Computed values

compound, symmetry, system, functional, remark, result
monoclinic HfO2, P21/c, "Cu on Hf's site, net spin 2 μB at charge -1 and 1 μB at charge -2, in a metastable form at charge -1", DD-r2SCAN, such values missed their lab check, emission linewidth at 0 K for electron capture by the -1 charge state 0.57 eV
β-Si3N4, P63/m, "Cr on Si's site, net spin 2 μB at charge 0 and 3 μB at charge -1", DD-r2SCAN, such values missed their lab check, emission linewidth at 0 K for electron capture by the 0 charge state 0.64 eV; PL band width W(0 K) for hole capture by the -1 state 0.62 eV